rev-vdW-DF2 gives a single Hf_Al defect 5.8 Å beneath the Al-terminated RuAl(100) surface (remark: this method missed its lab check on pure metals) an E_sub (Hf replacing Al, solid Hf and Al as references) of -0.45 eV.
harmonic transition-state theory on RPBE//rev-vdW-DF2 predicts that the reaction Ru(dmpd)* → Ru(CH3C(CH)CHC(CH2)CH3)* + H* on Ru(0001) (dmpd: 2,4-dimethylpentadienyl) has a log10 of the forward rate constant in s⁻¹ at 200 °C of 7.2, a log10 of the forward rate constant in s⁻¹ at 300 °C of 8.3, a log10 of the forward rate constant in s⁻¹ at 400 °C of 9.0 and a log10 of the reverse rate coefficient in s⁻¹ per surface site at 300 °C, for unit coverages of the reacting species of 5.6.
optB88-vdW//rev-vdW-DF2 predicts that dissociation of adsorbed AlH2F into AlH2* and F* on Al-terminated Al3Ta(110) (remark: this method puts whole depositions too far uphill) has a ΔE_rxn (species adsorbed separately) of 0.66 eV.
r2SCAN predicts that the 36 In atoms in amorphous indium gallium zinc oxide with an atomic ratio of In:Ga:Zn = 2:1:1 (undefected host, quenched structure no. 5) (remark: such values missed their lab check, which had only other elements; a learned potential made the glass) has an average magnitude of the ¹¹⁵In quadrupole coupling constant C_Q over all In atoms of 200 MHz, a mean absolute ¹¹⁵In quadrupolar coupling constant C_Q over the 4 sites coordinated by 4 O atoms of 293 MHz, a mean absolute ¹¹⁵In quadrupolar coupling constant C_Q over the 17 sites coordinated by 5 O atoms of 202 MHz and a mean absolute ¹¹⁵In quadrupolar coupling constant C_Q over the 15 sites coordinated by 6 O atoms of 173 MHz.
ωB97X-D3(BJ) predicts that gaseous ZrF3Cl⁻ (doublet, anion of: chlorotrifluorozirconium) has a Zr(center)–F(ligand) distance of 1.975 Å, a Zr-Cl internuclear distance of 2.476 Å, a smallest Cl–Zr–F bond angle of 96 °, a max. bond angle Cl-Zr-F of 144 °, a narrowest F–Zr–F angle of 96 ° and a widest angle at zirconium between two Zr–F bonds of 142 °.
HSE06 predicts that Ca at the Ga position adjacent to a N vacancy in wurtzite GaN (#186) (total spin moment of 0 μB in the +2 charge state and 1 μB in the +1 charge state) (remark: such energies were too low in their lab check) has a photon energy of vertical emission on electron capture at charge +2, if radiative of 1.40 eV, a vertical photoionisation energy for electron release from charge state +1 of 3.14 eV, a vertical PL energy, valence band hole captured by the defect at q = +1 of 0.08 eV and a Franck-Condon photoionization energy for hole release from charge +2 of 1.81 eV.
r2SCAN+rVV10 predicts that wz-GaN:Sr,Zr with 8.33% Sr and 8.33% Zr as percentages of all cation sites (relaxed lattice parameters and positions (zero stress), one Ga40Sr4Zr4N48 SQS, no configurational averaging) has an average effective coordination number of Ga of 3.9, a d_mean(Ga), bond length of 1.957 Å, an average effective coordination number of Sr of 4.0, a d_mean(Sr), bond length of 2.396 Å, an average effective coordination number of Zr of 4.1 and a d_mean(Zr), bond length of 2.082 Å.
rev-vdW-DF2 gives Rh(111) with one top-layer Rh atom replaced by As a z(As) − z(top atoms of clean surface) of 0.01 Å, an off-centre displacement of the arsenic atom of 0.01 Å, a distance from the arsenic atom to its nearest rhodium neighbor of 2.67 Å, a Bader effective charge of As of 0.07 e and a maximum host-atom displacement Δr_max of 0.02 Å.
ωB97M-V//r2SCAN+rVV10 predicts that the reaction Hf* + F* + HCl(g) → HfCl* + HF(g) at a top Hf atom (originally bonded to already come out onto the surface, 6.3 Å from its site, and has 6 F) on F-terminated m-HfO2(-111) (18.3 F nm⁻²) (1.31 nm² supercell with the surface rebuilt) (remark: not checked against measurements; the surface has many rebuilt forms, and lower ones may exist; the surface is metastable, as it has a lower form) has a reaction energy of the ligand's uptake of 0.20 eV.
PBEsol gives W substituting for Al at the Σ3 (111)[1-10] symmetric tilt grain boundary in NiAl with the CsCl structure (areal solute density 1/0.57 nm⁻²) (remark: not checked against measurements) a Rice-Wang change in work of separation per solute atom, solute left in its as-cleaved position (negative if embrittling) of 1.82 eV.
r2SCAN+rVV10 predicts that individual Mg atom on a free-standing 1H-MoSe2 membrane with a single-atom Mo vacancy (landing site, 80 atoms in the sheet supercell) has an E_HOMO − E_vac (atom side) of -5.43 eV and a lowest unoccupied molecular orbital (LUMO) energy with respect to the vacuum on the atom's side of the sheet of -5.16 eV.
HSE06-D3(BJ)//r2SCAN+rVV10 with a ωB97M-V cluster correction gives the etch step (*O)2SiF2 + PF3(g) → (*O)SiF3 + *OPF2 (PF3 breaking the Si-O back bond) on (0001) face of alpha-quartz SiO2 bearing 9.7 geminal silanols per square nanometer (1.44 nm² slab model) (remark: not checked against measurements) an E_ads of the reactant (negative if bound) of -0.23 eV and a reaction energy ΔEr (product relative to isolated reactants) of 1.77 eV.
ωB97M-V//ωB97X-D3(BJ) predicts that gaseous PtCl4 (name: platinum tetrachloride) has a Cl 3p character of the excess-electron orbital in the relaxed anion of 54 %, a Pt 5d character of the excess-electron orbital in the relaxed anion of 45 % and a root-mean-square orbital radius r_rms of the excess electron (relaxed anion) of 2.0 Å.
B2GP-PLYP-D3(BJ)//ωB97X-D3(BJ) predicts that the appearance of F⁺ from gaseous BOF under electron impact (co-products: BO + 2 e⁻) (remark: not checked against measurements) has a thermochemical threshold at 0 K of 24.23 eV.
r2SCAN-D4//ωB97X-D3(BJ) gives the gas-phase dissociative ionization e⁻ + TeOF4 → TeF4 + O⁺ + 2 e⁻ (remark: not checked against measurements) a thermochemical threshold at 0 K of 15.59 eV.
ωB97M-V/SMD//B3LYP-D4 gives the sixth transition state in the aqueous cleavage of the Si-N bond of Si(NH2)3-N(SiH3)2 (a cluster model of silicon nitride) by HF with HCl (3 further explicit waters, etchant at 1 mol/L, its parts already together, associative path; at this point: Si-N breaks) a Si-N Wiberg bond order (bond to the leaving group) of 0.21, an IAO atomic charge at the Si centre of 1.79 e and an IAO atomic charge on the departing N atom of -1.14 e.
PBEsol ΔSCF on r2SCAN+rVV10 geometries gives a C atom (bonded to H and 2 C, and to Mo of the surface; C-C 1.43 to 1.46 Å, C-surface Mo 2.25 Å; one of 2 alike) of intact adsorbed benzotriazole on bare (110)-oriented molybdenum surface (0.89 nm⁻² coverage) (remark: not checked against measurements) a core-level C 1s binding-energy shift (relative to C bonded to H and 2 C in gaseous benzotriazole, 1.38 and 1.41 Å from its heavy neighbours, after adding the adsorbate-free surface's work function) of -1.57 eV.
r2SCAN+rVV10 gives the band of the symmetric stretch of H bonded to two Si (one mode per cell) at the reacting site after the step Si2H6(g) → Si2H5* + H* (at the two atoms of one dimer (bare Si and bare Si)) on clean Si(001)-2×1 (2.4 nm² cell) (remark: the product may have lower forms) a contribution of the assigned motion to the band of 71 %.
r2SCAN+rVV10 predicts that Sc on W's site in free-standing monolayer 2H-WS2 (remark: such values missed their lab check) has a (-2/-1) double acceptor level above the valence band of 1.97 eV, a (-2/-1) double acceptor level below the conduction band of 0.00 eV and a defect level ε(-1/-2) with respect to the vacuum level of -3.98 eV.
PBEsol ΔSCF on HSE06 geometries gives the mean line of the regular O atoms inside the amorphous SiO2 in a stack of o-HfO2(100)/a-SiO2 heterostructure (remark: one small model of the interface; includes this model's interface dipole) an O 1s core-level shift relative to the mean binding energy inside orthorhombic HfO2 of 1.77 eV.
RPBE gives oxygen at the coincidence-lattice interface of molybdenum (110) with the (0001) face of β-phase Si3N4 (1 solute per 1.05 nm², 15:2 surface unit cell match, twist angle 19.5°, Si3N4 strain 3.6% and 1.5%) (remark: the same calculation in r2SCAN missed its lab check; an idealized interface, with no sites tried inside the Si3N4; the fracture surfaces are metastable; includes a transfer of charge that parted faces wouldn't have) a Rice-Wang strengthening energy per solute atom (positive = strengthening, negative = embrittling), solute remaining on the Si3N4 surface of 1.63 eV.
optB88-vdW//rev-vdW-DF2 predicts that cyclo[C(CH3)(SiI)CHCHCHCH]* decomposition to adsorbed methylcyclopentadienyl and SiI* over Si-terminated PtSi(011) (indexed with b < a < c) (remark: not checked against measurements) has a ΔE_rxn (species adsorbed separately) of -0.03 eV.
r2SCAN gives cleavage through a sheet of interstitial H in the (110) plane of Cu (Fm-3m) (2.77 H per nm² or 1 per 4 primitive cells of the plane, neutral cell, cut between atomic planes 1.26 Å apart, with H on the relaxed surface after cleaving) a work function (of the face with H) of 4.74 eV.
ωB97M-V/SMD//B3LYP-D4 gives the second intermediate in the aqueous cleavage of the Ge-Ge bond of Ge(OGeH3)3-GeH3 (a cluster model of germanium under its native oxide) by water (3 further explicit waters, in pure water, associative path; at this point: with the bond broken and a new group on the center) an IAO atomic charge at the Ge centre of 1.74 e and an IAO atomic charge on the departing Ge atom of -0.37 e.